Compound & Space group & System & Functional & Remark & Result & lab value \\
\hline
NbS$_{2}$ (niobium sulfide) & - & free-standing 2D crystal, two layers, turned 180°, S over Nb & PBE & - & average DOS within approximately ±0.2 eV of the Fermi level 0.845 states/eV per atom & - \\
cubic SrSnO$_{3}$ & - & - & PBE & - & CBM effective mass 0.19 mₑ & - \\
Ti-Al compound TiAl & P4/nmm, tetragonal & 2 + 2 superlattice & PET-OMAD-S (machine-learned potential) & - & mean atomic volume 16.2 Å^3/atom & - \\
Mg$_{3}$As$_{2}$ (magnesium arsenide) & Pn-3m, cubic & - & PBE & doubtful: it includes the strain energy of another functional's geometry & enthalpy of formation -0.43 eV atom⁻¹ & Mg3As2 (phase not stated): formation enthalpy = -371.5 kJ/mol (298 K) \\
ordered InP$_{0.5}$Sb$_{0.5}$ & P-4m2, tetragonal & - & PBE0 & - & calculated VBM–CBM gap 0.94 eV & - \\
Sn4TeSeS6 & C2 & 1 + 1 superlattice & PET-OMat-S+D3(BJ) (machine-learned potential) & doubtful: it relaxed to a cell whose proportions differ from the given one's by over 8% & mean atomic volume 28.3 Å^3/atom & - \\
Cd2SeTe & P3m1 & - & HSEsol & - & calculated VBM–CBM gap 1.01 eV & - \\
C & - & free-standing 2D crystal, two layers, parallel, C over C & LDA & - & calculated VBM–CBM gap 0.00 eV & - \\